First-principles data

When CuHg2AlS4 (space group I-4) is calculated with r²SCAN, the mean atomic volume is 21.8 Å3/atom.
When PbGe8C (space group R3m) is calculated with PET-OMAD-S (machine-learned potential), the lowest zone-center optical phonon frequency (negative if imaginary) is 18.06 cm⁻¹.
We ran HSE on Ca3NP (space group P63/mmc) and found that its volumetric mass density is 2.569 g/cm³, its avg. NN distance rNN is 2.490 Å, its unit-cell parameter a is 6.515 Å, its c lattice constant is 5.809 Å and its mean bond length between the P site and its 12 nearest neighbours is 3.388 Å.
When Fr2AsCl5 (space group I4mm) ((001) plane strained biaxially by +0.75%) is calculated with GGA-PBEsol, the mean atomic volume is 35.6 Å3/atom.
We ran HSE on HfZrCoNi intermetallic (space group Amm2) and found that its formation enthalpy is -0.27 eV atom⁻¹.
We ran r²SCAN on Ba2Ag2S2Se (space group C2/m) (-1.5% biaxial strain in the (001) plane) and found that its mean atomic volume is 28.1 Å3/atom.
When Cu3AsSe4 (space group P-43m) (external pressure of 0.5 GPa) is calculated with GGA-PBEsol, the lowest zone-center optical phonon frequency (negative if imaginary) is 58.76 cm⁻¹.
We ran PBEsol+DMFT on Pd2Ni3In3 (space group P-62m) and found that its computed energy band gap is 0.00 eV.
We ran DFT-LDA on Ta2WZrSe8 (tantalum tungsten zirconium selenide) (space group P3m1) (remark: doubtful: it includes the strain energy of another functional's geometry) and found that its formation enthalpy is -0.81 eV atom⁻¹.
When SrZn2AlSi (space group Imm2) (on the lattice of CaZn2AlSi) is calculated with HSEsol, the DOS near EF (about ±0.2 eV) is 0.167 states/eV per atom.
When Hf4P (hafnium phosphide) (space group Pm-3m) is calculated with DFT-LDA (remark: without LO-TO splitting), the ω_max(Γ) is 519 cm⁻¹.
When Ba3Zr2SnO9 (barium zirconium tin oxide) (space group P-3m1) is calculated with r²SCAN, the volumetric mass density is 6.502 g/cm³, the avg. NN distance rNN is 2.256 Å, the unit-cell parameter a is 5.909 Å, the c lattice constant is 7.238 Å and the mean bond length between the Zr site and its 6 nearest neighbours is 2.098 Å.